Simulation summary

h-BN (P63/mmc), Mg on B's site next to N on B's site, at the measured lattice, charge +1
functional: DFT-r2SCAN
remark: such values missed their lab check
initial-state N 1s binding-energy shift from the perfect crystal (one atom 3.1 Å from the defect's centre): 3.95 eV

wurtzite AlN, gallium–germanium complex (Ga_Al–Ge_Al), charge state -1
functional: DFT-r2SCAN
remark: such values missed their lab check
initial-state N 1s binding-energy shift from the perfect crystal (one atom 4.6 Å from the defect's centre): -0.97 eV
initial-state N 1s binding-energy shift from the perfect crystal (one atom 5.1 Å from the defect's centre): -0.96 eV
initial-state N 1s binding-energy shift from the perfect crystal (one atom 5.6 Å from the defect's centre): -0.94 eV

β-Si3N4, hafnium–phosphorus complex (Hf_Si–P_Si), charge state -1
functional: DFT-r2SCAN
remark: such values missed their lab check
initial-state N 1s binding-energy shift from the perfect crystal (mean over 2 atoms 3.3 Å from the defect's centre): -1.15 eV
initial-state N 1s binding-energy shift from the perfect crystal (one atom 3.4 Å from the defect's centre): -0.59 eV
initial-state Si 2p binding-energy shift from the perfect crystal (mean over 2 atoms 3.6 Å from the defect's centre): -0.35 eV
initial-state N 1s binding-energy shift from the perfect crystal (one atom 3.7 Å from the defect's centre): -0.93 eV
initial-state N 1s binding-energy shift from the perfect crystal (one atom 4.0 Å from the defect's centre): -0.47 eV
initial-state N 1s binding-energy shift from the perfect crystal (mean over 2 atoms 4.3 Å from the defect's centre): -0.69 eV

wurtzite GaN (P63mc), indium–vacancy complex (In_Ga–V_Ga), charge state -3
functional: DFT-r2SCAN
remark: such values missed their lab check
initial-state N 1s binding-energy shift from the perfect crystal (one atom 1.4 Å from the defect's centre): -2.59 eV
initial-state N 1s binding-energy shift from the perfect crystal (one atom 2.3 Å from the defect's centre): -1.28 eV
initial-state N 1s binding-energy shift from the perfect crystal (mean over 2 atoms 2.6 Å from the defect's centre): -2.52 eV
initial-state N 1s binding-energy shift from the perfect crystal (mean over 2 atoms 3.3 Å from the defect's centre): -1.13 eV
initial-state N 1s binding-energy shift from the perfect crystal (one atom 3.5 Å from the defect's centre): -2.56 eV